First-principles data

* monoclinic InAlO3 (Cm, no. 8), ε_biax = -1% in the (001) plane: MACE-MPA-0 (machine-learned potential) volume 12 Å³/atom
* orthorhombic PdNiSn2 (Pmc21, no. 26): PBE lowest optical phonon at the zone centre (negative if imaginary) 65.65 cm⁻¹